Formula  Functional  Minimum adsorbate–surface O–Rh distance [Å]  Minimum adsorbate–surface C–Rh distance [Å]  O–C bond length in the adsorbate [Å]  Longest intra-adsorbate C-C bond length [Å]
cyclo[CCHCH(O)CHCH] adsorbed on Rh(100)  rev-vdW-DF2  2.10  2.05  1.46  1.54